Calculated properties

## PtSi in Pnma, orthorhombic, Ti replacing Si (Ti_Si)
DFT-r2SCAN results
remark: not checked against measurements; the crystal distorts easily, so it may depend on the cell
formation energy relative to the most stable Ti site in the extreme Pt-rich limit, where a native defect has zero formation energy: 0.56 eV
formation energy relative to the most stable Ti site in the extreme Si-rich limit, where a native defect has zero formation energy: 1.67 eV
relative formation energy of Ti (most stable site = 0) at chemical potentials midway between the two limits: 1.11 eV

## CoSi2 in Fm-3m, cubic, Ti interstitial (Ti_i)
DFT-PBEsol results
remark: not checked against measurements
formation energy relative to the most stable Ti site in the extreme Co-rich limit, where a native defect has zero formation energy: 0.00 eV
formation energy relative to the most stable Ti site in the extreme Si-rich limit, where a native defect has zero formation energy: 0.00 eV
relative formation energy of Ti (most stable site = 0) at chemical potentials midway between the two limits: 0.00 eV

## AlNi in Pm-3m, cubic, Ti replacing Ni (Ti_Ni)
DFT-PBEsol results
remark: not checked against measurements; it's magnetic in only some functionals
formation energy relative to the most stable Ti site in the extreme Ni-rich limit, where a native defect has zero formation energy: 2.53 eV
formation energy relative to the most stable Ti site in the extreme Al-rich limit, where a native defect has zero formation energy: 0.54 eV
relative formation energy of Ti (most stable site = 0) at chemical potentials midway between the two limits: 1.54 eV

## Al3Ru2 in I4/mmm, tetragonal, Ti replacing Ru (Ti_Ru)
DFT-r2SCAN results
remark: not checked against measurements
formation energy relative to the most stable Ti site in the extreme Ru-rich limit, where a native defect has zero formation energy: 3.64 eV
formation energy relative to the most stable Ti site in the extreme Al-rich limit, where a native defect has zero formation energy: 0.09 eV
relative formation energy of Ti (most stable site = 0) at chemical potentials midway between the two limits: 1.86 eV